Simulation summary

Formula, Symmetry, Case, Functional, Remark, Result
amorphous In-Ga-Zn oxide (In:Ga:Zn = 10:1:1), -, "H atom (neighbours In at 1.82 Å (which has 4 O), In at 1.98 Å (4 O); nearest O at 2.58 and 2.65 Å) at an O vacancy holding one H (charge -1; as H on metal; the missing O was bonded to 3 In; nearest metals In at 2.1 Å, In at 2.2 Å, In at 2.3 Å, In at 2.6 Å and In at 3.6 Å)", LAK on r2SCAN geometries, "such values missed their lab check, which had only other elements; a learned potential made the glass; it may ionize in a larger cell; metals trap two of the electrons, and in HSE06 such forms are almost never as stable as charge +1", quadrupole coupling C_Q of ²H 0.050 MHz; field-gradient asymmetry η 0.56
non-crystalline InGaZnO4 carrying 6.9 OH per nm² of surface, -, "C atom (in C4H10Al; bonded to 3 H and C; C-C 1.53 Å) of reacted AlEt3 (split into C4H10Al (on O) and C2H5 (on Ga)), 0.86 nm⁻² coverage", PBEsol ΔSCF on r2SCAN+rVV10 geometries, "its lab check passed, but had no case like this; one small patch, and a learned potential made the glass; the surface is metastable, as it has a lower form; other products may be lower", "core-level C 1s binding energy (from the vacuum level of the adsorbate-free surface, calibrated to one measured line) 289.31 eV"
wurtzite GaN co-doped with Sr (12.5% of cation sites) and Zr (12.5% of cation sites), -, "zero stress, one Ga36Sr6Zr6N48 special quasirandom structure (SQS)", LDA, not checked against measurements, longitudinal sound speed along c at open circuit 6.69 km/s
alpha-quartz SiO2, -, "As–P defect pair (As_Si–P_Si), charge -1, spin 1/2, about C1 symmetry, nucleus: O with 1 Si at 1.58 Å and 1 As at 2.07 Å, 2.07 Å from the atom with the most spin", r2SCAN on HSE06 geometries, this charge is never the stable one, net spin on the atom (in its Voronoi cell) 0.056 electrons
Si2N2O, "Cmc21, #36", "N monovacancy (V_N), charge 0, spin 1/2, about C1 symmetry, nucleus: Si with 1 O at 1.62 Å and 2 N at 1.72 to 1.74 Å, with the most spin", r2SCAN on HSE06 geometries, "a lower, rearranged state exists; the state is in doubt", net spin on the atom (in its Voronoi cell) 0.399 electrons
gaseous SiH3(dmp), -, name: (3-dimethylaminopropyl)silane, r2SCAN-D4//ωB97X-D3(BJ), not checked against measurements, vertical ionization energy 8.02 eV; adiabatic ionization energy (the cation is rearranged) 7.49 eV
tausonite (SrTiO3), -, Mo at an interstitial site (Mo_i), DD-RSH-CAM, a lower state may be missing; less sure for a partly filled d or f shell; this method missed its lab check, transition level above valence band (+1/0) 4.19 eV; transition level below conduction band (+1/0) 0.08 eV
the gas-phase reaction SiH3Et → SiH2 + C2H6, -, -, r2SCAN-D4//PBE0-D3(BJ), the same calculation in ωB97M-V missed its lab check, activation enthalpy at 298 K (one step) 270.9 kJ/mol
non-crystalline HfO2 with 6.7 surface OH groups per square nanometer, -, "reaction Zr(NMe2)4 → ZrC8H24N4(H)* (in which the surface's O-H bond parts, with what it took from the surface in brackets; Zr(NMe2)4 = tetrakis(dimethylamido)zirconium), simulation cell cross-section 1.19 nm²", optB88-vdW//r2SCAN+rVV10, "r2SCAN+rVV10 missed its lab check on barriers; from a constrained structure, not a true saddle; one patch of a glass that a learned potential made", transition-state energy (relative to the separated reactants) -2.28 eV
"BMe3 adsorbed on hydroxylated anatase TiO2(001), with 4.7 terminal OH per nm²", -, molecularly adsorbed at 0.78 per nm², r2SCAN+rVV10, the real surface's reconstruction is left out, net Bader charge on the adsorbate 0.00 e; vacuum level shift on adsorption 0.27 eV
"AlCl3/F-covered GaN(0001), 3 F per 4 top Ga", -, molecularly adsorbed at 0.95 per nm², RPBE-D3//r2SCAN+rVV10, "not checked against measurements; partly dissociated, with a bond stretched by over 18%; the slab has an unscreened polarization field; counts from the monomer, though the vapour can be largely dimers; at best metastable, as a reacted form is lower in r2SCAN+rVV10; a bond of the surface opens", adsorption energy (negative if bound) -2.80 eV
amorphous In-Ga-O with In:Ga = 3:1, -, "In atom (neighbours O at 2.02, 2.11, 2.12 and 2.18 Å; nearest metal Ga at 3.12 Å; 2.41 Å from the defect) at an O vacancy (charge +1; the missing O was bonded to 3 In; nearest metals In at 2.1 Å, In at 2.3 Å, In at 2.4 Å, In at 2.8 Å and Ga at 3.7 Å)", LAK on r2SCAN geometries, not checked against measurements; a learned potential made the glass; it may ionize in a larger cell; the isotropic part lacks core polarization; this form is never the stable one in HSE06, isotropic ¹¹⁵In hyperfine coupling 326 MHz; principal ¹¹⁵In hyperfine value (smallest in size) 315 MHz; principal ¹¹⁵In hyperfine value (middle in size) 317 MHz; principal ¹¹⁵In hyperfine value (largest in size) 346 MHz
amorphous In-Ga-O with In:Ga = 1:1, -, "O atom (bonded to 1 In and 2 Ga at 1.85 to 2.11 Å), defect-free quenched configuration #2", LAK on r2SCAN geometries, such values missed their lab check; a learned potential made the glass, quadrupole coupling C_Q of ¹⁷O 4.45 MHz
intermediate in the gas-phase addition of BCl3 to MoOF4 to form Mo(BCl2O)ClF4, -, "singlet state, after bond formation but before bond cleavage", PW6B95-D3(BJ)//ωB97X-D3(BJ), not checked against measurements, enthalpy at 298 K relative to the separated reactants 37.3 kJ/mol
3C-SiC, "F-43m, #216", "Cd incorporated on the C sublattice (Cd_C), +4 charge state, 1 × 10²⁰ defects per cm³, excluding phonon scattering by free carriers", HSE06 (partly with r2SCAN force constants) + T-matrix and Boltzmann transport, "the same calculation in r2SCAN missed its lab check on dopants that give free carriers; from a small supercell, whose images affect the defect strongly; rough, as an atom is too loosely held to be harmonic", mean phonon-defect scattering rate from the mass change alone (2 THz) 1.1 ns⁻¹; mean phonon-defect scattering rate from the mass change alone (3 THz) 8.6 ns⁻¹; mean phonon-defect scattering rate from the mass change alone (4 THz) 61 ns⁻¹; mean phonon-defect scattering rate from the mass change alone (6 THz) 330 ns⁻¹; mean phonon-defect scattering rate from the mass change alone (8 THz) 86 ns⁻¹; mean phonon-defect scattering rate from the mass change alone (12 THz) 71 ns⁻¹
wurtzite GaN co-doped with Ca (8.33% of cation sites) and Ti (8.33% of cation sites), -, "fully relaxed, one Ga40Ca4Ti4N48 SQS, lowest unconstrained polarization switching pathway found for 48 f.u.", PBEsol, not checked against measurements, switching barrier 85.0 meV per formula unit